{"formula": "AuICl", "sg": "I4̄2d", "xc": "rev-vdW-DF2", "magnetic moment [μB/atom]": 0.00}
{"formula": "CuZnPS₄", "sg": "I4̄", "xc": "DFT-HSE06", "computed lowest direct bandgap [eV]": 3.16}
{"formula": "BaPdGe3", "sg": "I4mm", "xc": "DFT-r2SCAN", "formation enthalpy [eV/atom]": -0.58}
{"formula": "Cu2MgO3", "sg": "Pmmn", "xc": "DFT-PBE", "bulk modulus [GPa]": 96}
{"formula": "Ti₂Fe₃Be", "sg": "P6₃/mmc", "xc": "DFT-r2SCAN", "maximum atomic magnetic moment μ_max [μ_B]": 2.02, "magnetic polarization J [T]": 0.48, "abs(P(E_F)) [%]": 18}
{"formula": "Sr₂LaOsO₆", "sg": "P2₁/c", "xc": "DFT-r2SCAN", "net magnetization μ_0M due to spin canting [mT]": 11.1}
{"formula": "kesterite Cu₂ZnSiS₄", "sg": "I4̄", "xc": "DFT-r2SCAN", "bulk modulus [GPa]": 87}
{"formula": "Cs₂HfO₃", "sg": "Cmcm", "xc": "B3LYP", "formation enthalpy [eV/atom]": -2.66}
{"formula": "LaZnSn", "sg": "P6̄m2", "case": "compare: structure", "xc": "RPBE", "electronic band gap from the Hammer–Hansen–Nørskov (RPBE) functional [eV]": 0.00}
{"formula": "BaSrRu₂O₆", "sg": "P4/mmm", "xc": "DFT-r2SCAN", "cell volume per atom [Å³ per atom]": 12.6}
{"formula": "Li₅NiSb₂", "sg": "P6̄m2", "xc": "DFT-r2SCAN", "remark": "the magnetic order is undecided", "magnetic moment [μB/atom]": 0.05}
{"formula": "β-KBiS₂", "xc": "G₀W₀@r2SCAN (with r2SCAN's spin-orbit coupling added)", "computed minimum direct band gap (G0W0+SOC) [eV]": 2.11, "computed direct QP gap minus fundamental QP gap (G_0W_0, SOC included) [eV]": 0.33}
{"formula": "Sb", "sg": "P6₃mc", "xc": "r2SCAN+rVV10", "formation enthalpy [eV/atom]": 0.04, "expt.": "Sb (amorphous, IV, explosive): formation enthalpy 2.54 kcal/mol (298 K, relative to crystalline Sb III)"}
{"formula": "RbRa₂Ta₃O₁₀", "sg": "Amm2", "xc": "r2SCANh", "magnetic moment [μB/atom]": 0.00}
{"formula": "Cr₅BeB₄", "sg": "P4/m", "xc": "DFT-r2SCAN", "formation enthalpy [eV/atom]": -0.36}
{"formula": "CaNi2Ge2", "sg": "I4/mmm", "xc": "DFT-PBE", "magnetic moment [μB/atom]": 0.00}
{"formula": "CsIr2BiSb", "sg": "I4mm", "xc": "DFT-r2SCAN", "D_calc [g/cc]": 9.81, "cohesive energy E_c [eV/atom]": 4.20, "DOS at E_F [per eV per atom]": 0.31}
{"formula": "Sr₄Pt₅Sn₃", "sg": "Amm2", "xc": "DFT-r2SCAN", "magnetic moment [μB/atom]": 0.00}
{"formula": "Ca₂AuH₃", "sg": "P3̄m1", "xc": "DFT-r2SCAN", "magnetic moment [μB/atom]": 0.00}
{"formula": "Hf₃B₄Bi₃", "sg": "P3̄m1", "xc": "r2SCAN+rVV10", "magnetic moment [μB/atom]": 0.00}
{"formula": "BaPaUO₆", "sg": "P4₂/mmc", "xc": "r2SCAN+U", "computed VBM–CBM gap [eV]": 2.40}
{"formula": "Cs5CoCl6F2", "sg": "P4/mmm", "xc": "DFT-r2SCAN", "computed lowest direct bandgap [eV]": 0.77}
{"formula": "FeRhSb₄", "sg": "P2/m", "xc": "DFT-r2SCAN", "D_calc [g/cc]": 8.12, "decomposition energy ΔE_d (compound minus competing phases) [meV/atom]": 94, "cohesive energy E_c [eV/atom]": 3.58, "DOS at E_F [per eV per atom]": 0.29}
{"formula": "Pb₂ZnWO₆", "sg": "Pmn2₁", "xc": "an optimally tuned hybrid (PBE-based)", "tuned fraction of short-range exact exchange [%]": 19.6, "spread of the WF selected for tuning [Å²]": 1.53}
{"formula": "K2ZnTe2", "sg": "I4/mmm", "case": "start: HSE06", "xc": "derived from G₀W₀@HSE06", "one-shot GW bandgap correction ΔE_g on top of HSE06 [eV]": 1.46}
{"formula": "LiCrTe₂", "sg": "P3̄m1", "xc": "DFT-r2SCAN", "formation enthalpy [eV/atom]": -0.75}
{"formula": "Cs2NiF5", "sg": "P4/mmm", "xc": "DFT-r2SCAN", "cell volume per atom [Å³ per atom]": 20.8}
{"formula": "Rb₄Cu₄Br₈Cl₃", "sg": "P4/mmm", "xc": "r2SCAN+rVV10", "magnetic moment [μB/atom]": 0.03}
{"formula": "ZnMnS₂", "sg": "P3m1", "xc": "DFT-r2SCAN", "maximum atomic magnetic moment μ_max [μ_B]": 4.11, "magnetic polarization J [T]": 0.00, "min(E_non-FM) − E_FM [meV per magnetic atom]": -196}
{"formula": "LaAlSi", "sg": "I-4m2", "xc": "DFT-r2SCAN", "shear modulus of elasticity [GPa]": 59, "Young's modulus of elasticity [GPa]": 143}
{"formula": "Li₅CuO₃", "sg": "Cmme", "xc": "DFT-r2SCAN", "cell volume per atom [Å³ per atom]": 8.7}
{"formula": "CsMnVO₄", "sg": "P6₃", "xc": "r2SCAN+U", "formation enthalpy [eV/atom]": -2.35}